Simulation summary

According to harmonic transition-state theory on rev-vdW-DF2, the surface reaction Al(C₂H₅)(ads) + H(ads) → Al(ads) + C₂H₆(ads) on Al-terminated RuAl(100) (remark: this method missed its lab check on barriers) has a log10 of the backward rate constant in s⁻¹ (300 °C, per site at unit coverages) of -1.5. At the harmonic transition-state theory on optB88-vdW//rev-vdW-DF2 level, the reaction CCCCC* → CCCC* + C* on Co/Si-terminated CoSi(100) (remark: the same calculation in rev-vdW-DF2 missed its lab check on barriers; the surface itself rearranges; the saddle has no imaginary mode on a rigid slab; the barrier may be too low, as DFT didn't follow the whole path) shows a log10 of the backward rate constant in s⁻¹ (300 °C, per site at unit coverages) of 4.2. At the harmonic transition-state theory on r2SCAN+rVV10//rev-vdW-DF2 level, WO₂Br₂* → WO₂Br* + Br* on W(110) (remark: the same calculation in rev-vdW-DF2 missed its lab check on barriers) shows a log10 of the backward rate constant in s⁻¹ (300 °C, per site at unit coverages) of 6.5 and a log10 of the reaction probability per collision from the gas (300 °C) of 0.0. According to harmonic transition-state theory on RPBE//rev-vdW-DF2, the reaction Mo(CH3C(CH2)(CH3)N)((CH3)3CN)Cl2* → Mo((CH3)3CN)Cl2* + CH3C(CH2)(CH3)N* on Mo(110) (remark: a bond is so stretched that an adsorbate may be little more than its pieces; the barrier may be far too high, as the path may not begin at the reactant's lowest pose; further bonds break past the saddle) has a log10 of the backward rate constant in s⁻¹ (300 °C, per site at unit coverages) of 4.4. According to harmonic transition-state theory on rev-vdW-DF2, the reaction HF* → F* + H* on Ir(111) precovered with 13.6 F per nm² (1.03 nm² cell) (remark: this method missed its lab check on clean surfaces' barriers; only an estimate, as no saddle converged; may be too fast, as any rise to the separated fragments isn't counted; a reactant or product has no intact minimum) has a log10 of the backward rate constant in s⁻¹ (300 °C, per site at unit coverages) of 4.2. At the harmonic transition-state theory on rev-vdW-DF2 level, the splitting of surface-bound HCl into chlorine and hydrogen adatoms on the (111) face of rhodium precovered with 6.0 nitrogen atoms per square nanometer (1.01 nm² cell) (remark: this method missed its lab check on clean surfaces' barriers; the layer rearranges into a lower form than its reference; the layer has a lower arrangement that the search missed) shows a log10 of the backward rate constant in s⁻¹ (300 °C, per site at unit coverages) of 7.9. According to harmonic transition-state theory on RPBE//rev-vdW-DF2, the reaction Mo(C6H6)2* → Mo(cyclo[CCHCHCHCHCH])(C6H6)* + H* on Mo/N-terminated β-Mo2N(001) has a log10 of the backward rate constant in s⁻¹ (300 °C, per site at unit coverages) of -6.0 and a log10 of the reaction probability per collision from the gas (300 °C) of -8.4. At the harmonic transition-state theory on optB88-vdW//rev-vdW-DF2 level, *Al(C₂H₅)₂ + *IrF₆ → *Al(C₂H₅)₂F + *IrF₅ on the mixed Al/Ir-terminated IrAl(110) surface (remark: the same calculation in rev-vdW-DF2 missed its lab check on barriers) shows a log10 of the backward rate constant in s⁻¹ (300 °C, per site at unit coverages) of -13.3. At the harmonic transition-state theory on r2SCAN+rVV10//rev-vdW-DF2 level, CHCHCHCHCHC* decomposition to CHCHCCHCHC* + H* on the Si termination of C49-TiSi₂(021) in the a < c < b cell setting (remark: the same calculation in rev-vdW-DF2 missed its lab check on barriers; the surface itself rearranges; the barrier may be far too high, as the path may not begin at the reactant's lowest pose) shows a log10 of the backward rate constant in s⁻¹ (300 °C, per site at unit coverages) of 1.0. According to harmonic transition-state theory on rev-vdW-DF2, SiHF₂* dissociation to SiHF* + F* over the hexagonal MoSi₂(101̄1) surface with Si termination (remark: this method missed its lab check on barriers) has a log10 of the backward rate constant in s⁻¹ (300 °C, per site at unit coverages) of 10.6. According to harmonic transition-state theory on RPBE//rev-vdW-DF2, the surface reaction H₂(ad) → 2 H(ad) on Ru(0001) with coadsorbed CH₂CHCHCH₂ (2.0 nm⁻²) (1.02 nm² cell) has a log10 of the backward rate constant in s⁻¹ (300 °C, per site at unit coverages) of 7.9 and a log10 of the reaction probability per collision from the gas (300 °C, if the layer doesn't block it) of -0.2. At the harmonic transition-state theory on r2SCAN+rVV10//rev-vdW-DF2 level, cyclo[CH(SiI₃)CHCHCHCH]* -> cyclo[CH(SiI₂)CHCHCHCH]* + I* on Si-terminated NbSi₂(101̄2) (remark: the same calculation in rev-vdW-DF2 missed its lab check on barriers; a bond is so stretched that an adsorbate may be little more than its pieces; the surface itself rearranges; the barrier may be too low, as DFT didn't follow the whole path) shows a log10 of the backward rate constant in s⁻¹ (300 °C, per site at unit coverages) of -8.8. At the harmonic transition-state theory on r2SCAN+rVV10//rev-vdW-DF2 level, loss of one H atom from adsorbed CH₃OH to the surface, forming CH₂OH* and H*, on Al-terminated Al₃Ti(110) (remark: the same calculation in rev-vdW-DF2 missed its lab check on barriers; a lower minimum than the products' lies just after the saddle) shows a log10 of the backward rate constant in s⁻¹ (300 °C, per site at unit coverages) of 1.3. At the harmonic transition-state theory on optB88-vdW//rev-vdW-DF2 level, dissociation of adsorbed SiClF into SiF* and Cl* on Si-terminated t-WSi₂(112) (tetragonal) (remark: the same calculation in rev-vdW-DF2 missed its lab check on barriers; the surface itself rearranges) shows a log10 of the backward rate constant in s⁻¹ (300 °C, per site at unit coverages) of 8.7. According to harmonic transition-state theory on RPBE//rev-vdW-DF2, the reaction Ni(CH2CHCH2)(Cp)* → Ni(CH2CHCH2)* + (Cp)* on Al/Ni-terminated NiAl(110) (remark: the saddle is mainly another motion than the bond's breaking) has a log10 of the backward rate constant in s⁻¹ (300 °C, per site at unit coverages) of -1.9 and a log10 of the reaction probability per collision from the gas (300 °C) of -20.7. At the harmonic transition-state theory on r2SCAN+rVV10//rev-vdW-DF2 level, the reaction Al(hfac)Cl* → AlCl* + hfac* on Al-terminated θ-CuAl2(001) (hfac: hexafluoroacetylacetonate) (remark: the same calculation in rev-vdW-DF2 missed its lab check on barriers; the surface itself rearranges; DFT didn't follow the whole path) shows a log10 of the backward rate constant in s⁻¹ (300 °C, per site at unit coverages) of 10.0. At the harmonic transition-state theory on r2SCAN+rVV10//rev-vdW-DF2 level, the reaction Al(CH3CH(CH2)CH3)2(EtCp)* → Al(CH3CH(CH2)CH3)2* + (EtCp)* on Al/Co-terminated CoAl(110) (remark: the same calculation in rev-vdW-DF2 missed its lab check on barriers; the slab's lower magnetic state isn't used) shows a log10 of the backward rate constant in s⁻¹ (300 °C, per site at unit coverages) of 5.1 and a log10 of the reaction probability per collision from the gas (300 °C) of 0.0. According to harmonic transition-state theory on RPBE//rev-vdW-DF2, the surface step Ta(CH₃)₃Cl₂* + AlH₂* → Ta(CH₃)₃Cl* + AlH₂Cl* on the aluminum-terminated (110) face of Al₃Ta (remark: the path may rise further; only an estimate, as no saddle converged) has a log10 of the backward rate constant in s⁻¹ (300 °C, per site at unit coverages) of -3.2. According to harmonic transition-state theory on r2SCAN+rVV10//rev-vdW-DF2, AlClI₃* ⟶ AlClI₂* + I* at the Al-terminated (110) facet of γ-phase TiAl (remark: the same calculation in rev-vdW-DF2 missed its lab check on barriers; only an estimate, as no saddle converged; the slab's lower magnetic state isn't used) has a log10 of the backward rate constant in s⁻¹ (300 °C, per site at unit coverages) of 5.1. At the harmonic transition-state theory on rev-vdW-DF2 level, the surface reaction AlH(N(CH₃)₃)(ads) → AlH(ads) + N(CH₃)₃(ads) on Pt(111) (remark: this method missed its lab check on barriers) shows a log10 of the backward rate constant in s⁻¹ (300 °C, per site at unit coverages) of 6.2. At the harmonic transition-state theory on RPBE//rev-vdW-DF2 level, the reaction SiH3SiH2SiH2* → SiH2SiH2* + SiH3* on Si-terminated Mo5Si3(110) shows a log10 of the backward rate constant in s⁻¹ (300 °C, per site at unit coverages) of -0.3. At the harmonic transition-state theory on RPBE//rev-vdW-DF2 level, *SiClCH₂CHCH₂ → *SiCH₂CHCH₂ + *Cl on the Ni/Si-terminated NiSi(111) facet (remark: a pose that displaces a surface atom is lower) shows a log10 of the backward rate constant in s⁻¹ (300 °C, per site at unit coverages) of 7.9. At the harmonic transition-state theory on optB88-vdW//rev-vdW-DF2 level, the reaction Cl₂* → 2 Cl* on Si-terminated NiSi₂(111) (remark: the same calculation in rev-vdW-DF2 missed its lab check on barriers; no saddle, as the path falls straight to the products; a reactant or product has no intact minimum) shows a log10 of the backward rate constant in s⁻¹ (300 °C, per site at unit coverages) of -19.0. At the harmonic transition-state theory on r2SCAN+rVV10//rev-vdW-DF2 level, the reaction Ti(CH3CH(CH3)O)4(NH3)* → Ti(CH3CH(CH3)O)3(NH3)* + CH3CH(CH3)O* on N/Ti-terminated TiN(100) (remark: the same calculation in rev-vdW-DF2 missed its lab check on barriers; a lower minimum than the products' lies just after the saddle) shows a log10 of the backward rate constant in s⁻¹ (300 °C, per site at unit coverages) of 8.3.